Simulation summary

With r²SCAN, we obtain for the (131) facet of ScHf₂N₃ (C2/m, #12) a γ_surf of 1.65 J/m2. With r²SCAN, we obtain for the (30-1) surface of Ti3Nb2Mo (C2/m) a γ_surf of 2.22 J/m2. Calculations on the (110) facet of Ag₂HgGeSeS₃ (Pmn2₁, #31) with r²SCAN yield a γ_surf of 0.20 J/m2. With r²SCAN, we obtain for the (150) surface of Sc2Ni4Ga3 (Cmce) (no spin) a γ_surf of 1.64 J/m2. With r²SCAN, we obtain for the (201) surface of Ta4NiAl (P4/mcc) (no spin) a γ_surf of 2.83 J/m2. With r²SCAN, we obtain for the (10-12) facet of LaCrTeO₆ (P-31c, #163) a γ_surf of 1.16 J/m2. Calculations on the (11-24) facet of KZnSb (P6₃/mmc, #194) with r²SCAN yield a γ_surf of 0.41 J/m2. With r2SCAN+rVV10, we obtain for the (021) facet of K₂C₂O₄ (Pbam, #55) a γ_surf of 0.36 J/m2. Calculations on the (103) surface of MgHgGe2P4 (I-4) with r²SCAN (remark: may be polar) yield a γ_surf of 0.78 J/m2. With r²SCAN, we obtain for the (11-20) facet of Er₆MnTe₂ (P-62m, #189) a γ_surf of 0.89 J/m2. With r²SCAN, we obtain for the (211) facet of Li₂MgSi (P-43m, #215) (remark: may be polar) a γ_surf of 0.92 J/m2. With r2SCAN+D4, we obtain for the (01-18) facet of Sb₈Te₃ (R-3m, #166) a γ_surf of 0.43 J/m2.